Simulation summary

We ran r²SCAN on thulium chromium carbide (Tm₂Cr₂C₃) (space group C2/m) and found that its DOS at the Fermi level is 0.36 per eV per atom.
We ran r²SCAN on lead magnesium iridium oxide (Pb₂MgIrO₆) (space group P2₁/c) and found that its DOS at the Fermi level is 0.060 per eV per atom.
We ran r²SCAN on bismuth zirconium iridium oxide (BiZrIrO₆) (space group P3̄1c) and found that its DOS at the Fermi level is 0.27 per eV per atom.
When Sc8TiGa2 (space group C2/m) is calculated with r²SCAN, the DOS at the Fermi level is 0.87 per eV per atom.
We ran r²SCAN on La₇CoAu₂ intermetallic (space group C2/c) and found that its DOS at the Fermi level is 1.00 per eV per atom.
When calcium lanthanum yttrium selenide (Ca₂LaYSe₄) (space group P2/m) is calculated with r2SCAN+rVV10, the DOS at the Fermi level is 0.40 per eV per atom.
We ran r²SCAN on Fe₃Zn₂₂ intermetallic (space group C2/m) and found that its DOS at the Fermi level is 0.26 per eV per atom.
We ran r2SCAN+U on AsCu₂O₄ (space group I4₁/amd) and found that its DOS at the Fermi level is 0.40 per eV per atom.